formula & space group & system & theory & remark & result \\
\hline
Ga2Ta3N & P4132, no. 213 & C interstitial & DFT-r2SCAN & - & single-atom carbon binding energy in the host -3.10 eV; effective volume of one added carbon atom 9.8 Å^3; difference in total cell magnetic moment (with minus without one interstitial C atom) 0.00 μB \\
Ba8ZnNi7F32 & P1 & - & r²SCAN+U & - & calculated bandgap 4.98 eV \\
GaCo4Fe7 & Cmmm, no. 65 & (312) facet & DFT-r2SCAN & - & specific surface energy 2.48 J/m2 \\
NiMo3B3 & Cmcm, no. 63 & (130) facet, NSP calculation & DFT-r2SCAN & - & specific surface energy 3.04 J/m2 \\
Sn4Cu3 & C2/m, no. 12 & - & DFT-r2SCAN & - & density ρ 8.02 g/cc; E_hull (compound itself excluded from the hull) 78 meV atom⁻¹; cohesive energy 3.45 eV atom⁻¹; Fermi-level density of states 0.33 per eV per atom \\
AlHf4As & I422, no. 97 & - & DFT-r2SCAN & - & formation enthalpy -0.68 eV atom⁻¹ \\
Be2AuZr2 & P4/mbm, no. 127 & (001) facet & DFT-r2SCAN & - & specific surface energy 2.16 J/m2 \\
YCu2Zn9 & I41/amd & - & DFT-PBEsol & - & density ρ 7.70 g/cc; E_hull (compound itself excluded from the hull) -6 meV atom⁻¹; Fermi-level density of states 0.23 per eV per atom \\
SnSc2S & R-3m, no. 166 & - & r²SCAN+rVV10 & - & average volume per atom 20.6 Å³/atom \\
Cu4Sc2CaSi4 & Immm, no. 71 & - & DFT-r2SCAN & - & average volume per atom 15.6 Å³/atom \\
Sn2Ba3 & P4/mbm, no. 127 & (211) facet & r²SCAN+rVV10 & - & work function Φ 2.69 eV \\
Ga2Te2S & Imm2, no. 44 & - & r²SCAN+rVV10 & - & average volume per atom 28.3 Å³/atom \\
VSc15Mg8O32 & R-3m, no. 166 & - & PBE0 & - & density ρ 3.59 g/cc; E_hull (compound itself excluded from the hull) 38 meV atom⁻¹ \\
chalcopyrite InLiS2 & - & - & DFT-r2SCAN & - & E_form of the lowest-energy stoichiometric antisite pair 1.27 eV \\
Cu7Ge & Fm-3m, no. 225 & - & DFT (LDA) & - & mean E_vac for a set of vacancies 0.93 eV \\
Ni7Ta3 & P-1, no. 2 & (001) facet & DFT-r2SCAN & on the TaNi side of (001), next to Ni and Ta & energy of dissociatively adsorbed CH4 with adjacent fragments, using the r²SCAN functional -1.20 eV \\